crystal; symmetry; case; method; remark; result
NdBr₃ (neodymium bromide); Cmcm; freestanding sheet, 1 layer; DFT (LDA); -; net spin moment 0.75 μB per atom
CoFe₂Mn₂; Fmmm; (010)-oriented surface, 5.9 Å film; DFT-HSE06; doubtful; electron work function 4.55 eV
MgPb4S4Se; C2/m; -; r2SCAN+SOC; doubtful: it includes the strain energy of another functional's geometry; formation enthalpy -0.75 eV/atom
Cs₂RuCl₆ (cesium hexachlororuthenate(IV)); Fm3̄m; -; PBEsol+SOC; -; net spin moment 0.22 μB per atom
AgZrHf; I4mm; (110)-oriented surface, 4.5 Å film; DFT-r2SCAN; -; "average nearest-neighbour interatomic distance 2.810 Å; film thickness measured between the outermost atomic centers 2.101 Å; shortest interatomic distance 2.787 Å"
GaCr₃Zn₂Se₈; R3̄m; neutral Ga_Cr center, 28-atom cell, from the pure elements; vdW-DF2; "not the ground state; doubtful: it includes the strain energy of another functional's geometry"; ΔE_f 0.79 eV
Ta2Sn3Se10; P-1; -; HSE06+D3(BJ); -; density of states N(E) averaged over approximately E_F ± 0.4 eV 0.173 states/eV per atom
Co₈Ge₅Si₃; R3; neutral Co_Ge center (site 3 of 3), 32-atom cell; r2SCAN+rVV10; -; "density of states N(E) averaged over approximately E_F ± 0.4 eV 0.433 states/eV per atom; spin polarization near E_F -26.36 %; net magnetic moment of the simulation cell (spin only) 6.56 Bohr magnetons; highest spin magnetic moment among all atomic sites 1.982 Bohr magnetons"
Sc2Ni2Se7; Fd-3m; -; vdW-DF; doubtful: it includes the strain energy of another functional's geometry; formation enthalpy -0.78 eV/atom
fcc vanadium dihydride; -; -; DFT-r2SCAN; -; density of states N(E) averaged over approximately E_F ± 0.4 eV 0.492 states/eV per atom
PtZrSSe₃; Pm; freestanding sheet, 3 layers; PET-OMAD-S+D3(BJ) (machine-learned potential); -; energy of cleavage 0.84 J/m2
Fe₂MnF₈; I4̄2m; (101)-oriented surface, 4.3 Å film; DFT-HSE06; not the ground state; ionization energy 8.93 eV
Ga₅RuU; P4/mmm; neutral V_Ru center, 28-atom cell; DFT-PBEsol; -; "density of states N(E) averaged over approximately E_F ± 0.4 eV 0.889 states/eV per atom; net magnetic moment of the simulation cell (spin only) 0.000 Bohr magnetons; highest spin magnetic moment among all atomic sites 1.709 Bohr magnetons"
beta-lead dioxide; -; (100)-oriented surface, 7.5 Å film; N12; -; ionization energy 7.56 eV
Al₂IrCr; Fm3̄m; -; DFT-r2SCAN; -; lowest q = 0 optical phonon frequency ν_opt (minus sign if imaginary) 175.3 cm-1
Al₆CuNi₄Rh; Amm2; neutral Hᵢ center, 24-atom cell; r2SCAN+rVV10; -; density of states N(E) averaged over approximately E_F ± 0.4 eV 0.340 states/eV per atom